Computed values

| Formula | Space group | System | Theory | Remark | Result | lab value |
|---|---|---|---|---|---|---|
| Cu2Sb-type MnAlGe | P4/nmm | - | r2SCAN+rVV10 | - | mean density of states in a window of roughly ±0.4 eV centred on EF 0.335 states/eV per atom; spin polarisation near the Fermi level 33.76 %; max. atomic spin moment ms 2.592 Bohr magnetons | ordered moment 1.7 μB (Cu2Sb type, for Mn, M(I) site) |
| hexagonal HfTa3C2 | P6_3/mmc | - | optPBE-vdW | - | mean density of states in a window of roughly ±0.4 eV centred on EF 0.593 states/eV per atom | - |
| IrPt4NiSi4 | Pm | - | DFT-PBEsol | - | mean density of states in a window of roughly ±0.4 eV centred on EF 0.398 states/eV per atom | - |
| fluorite-type UN2 | - | (1 1 1) face, 18.1 Å thick layer | LDA (VWN)+SOC | - | calculated lowest direct band-gap energy E_dir 0.732 eV | - |
| orthorhombic Ba4Ni | Fdd2 | neutral H in an interstitial position (H_i), 30-atom supercell | r2SCAN+rVV10 | - | mean density of states in a window of roughly ±0.4 eV centred on EF 0.893 states/eV per atom | - |
| tetragonal Ir2RhGa4 | I4/mmm | neutral Rh on the Ir site (Rh_Ir), 28-atom supercell, referenced to the pure elements | MACE-MPA-0 (machine-learned potential) | - | defect formation enthalpy ΔHf -0.61 eV | - |
| MgCeNi4 | F-43m | Cu substituting for Ni, 1 in 32 | DFT-PBEsol | doubtful | total spin magnetic moment of the cell 0.320 Bohr magnetons; max. atomic spin moment ms 0.032 Bohr magnetons | - |
| Sc2Co2Zn | - | (100)-oriented slab, thickness ≈ 10 Å, indices referred to the ordered cell, Ni substituted for the outermost Co | DFT-HSE06 | - | E_vac − EF 3.64 eV | - |
| Nb6SnS8 | P-3 | O substituting for S (6-fold site), 1 in 16 | PBEsol+DMFT | - | largest lasting magnetic moment of any d shell in the paramagnetic regime 0.101 Bohr magnetons; maximum equal-time d-shell moment 1.650 Bohr magnetons | - |
| trigonal Rh2Pt7 | P-31m | Co at the Pt position (Co_Pt) (next to 6 Pt and 6 Rh), 1 out of 21 | DFT-PBEsol | doubtful: the cells may be in different spin or electronic states, so their differences needn't come from the stated change | energy of substitution 0.02 eV | - |
| TiMoSi | Pnma | - | DFT-HSE06 | - | calculated Eg 0.00 eV | - |
| cubic MgRh3B | Pm-3m | - | PET-OMAD-S (machine-learned potential) | - | compression modulus 192 GPa | - |
| hexagonal YbOs2 | P6_3/mmc | Y at the Yb position (Y_Yb), 1 out of 12 | DFT-r2SCAN | - | mean density of states in a window of roughly ±0.4 eV centred on EF 2.789 states/eV per atom | - |
| HgZn2SeTe2 | Cm | I substituting for Te (site 3 of 4), 25% I | DFT-r2SCAN | - | calculated gap between the highest occupied and lowest unoccupied levels 0.000 eV | - |
| trigonal PbClI | P3m1 | 2D form, 1-layer-thick film | MS0 | doubtful | VBM depth below vacuum 6.91 eV | - |
| tetragonal BaMgLaRuO6 | I-4 | Sr at the Ba position (Sr_Ba), 1 out of 4 | DFT-HSE06 | not the ground state | calculated widest gap in the density of states around EF 2.275 eV; calculated gap between the highest occupied and lowest unoccupied levels 2.275 eV; total spin magnetic moment of the cell 12 Bohr magnetons; max. atomic spin moment ms 1.825 Bohr magnetons | - |